Calculated properties

a mean-field microkinetic model on rev-vdW-DF2 (worse than guessing on published processes) run on thermal ALD of Ni on Ni(111) from Ni(CO)4, then H2O2, doses: 10 Pa for 2 s then 100 Pa for 10 s, with 5 s purges (remark: this model missed its lab check; may miss an oxide, with no Hubbard U; the model has no sink for the precursor's carbon, so any that stays limits growth; unlimited, CVD-like growth from an endless supply of gas, with solid C favoured) finished: net Ni growth per cycle (300 °C) = 120000 atoms/nm², net Ni growth per cycle (400 °C) = 160000 atoms/nm²
a mean-field microkinetic model on RPBE//rev-vdW-DF2 (worse than guessing on published processes) run on Ni(EtCp)2/SiH4/H2 thermal ALD of NiSi on Ni/Si-terminated NiSi(111), doses: 10 Pa for 2 s then 100 Pa for 10 s then 100 Pa for 10 s, with 5 s purges (remark: this model missed its lab check; growth from the precursor alone may be false; the model has no sink for the precursor's carbon, so any that stays limits growth; no growth of NiSi; that may be false, as this functional puts deposition too far uphill; not yet steady) finished: net Ni growth per cycle (200 °C) = 0.0095 atoms/nm², net Si growth per cycle (200 °C) = 0.012 atoms/nm²